With PBEsol + defect scattering theory, we obtain for PdSi [Pnma] (remark: not checked against measurements; this defect holds the excess only above a site fraction of about 6e-03 at 400 °C) an off-stoichiometry residual resistivity coefficient per at.% Pd excess, for Pd atoms occupying Si sites at low defect concentration of 14.4 uOhm cm and an off-stoichiometry residual resistivity coefficient per at.% Si excess, for Si atoms occupying Pd sites at low defect concentration of 32.4 uOhm cm. With r2SCAN + defect scattering theory, we obtain for Pd2Si [P-62m] (remark: not checked against measurements; this defect holds the excess only below a site fraction of about 3e-04 at 400 °C; the crystal distorts easily, so it may depend on the cell; a host atom left its site as it relaxed; may depend on the cell's size; another form has nearly the same energy) a ρ0 per at.% of excess Pd, dilute limit, excess accommodated by Pd interstitials of 146 uOhm cm.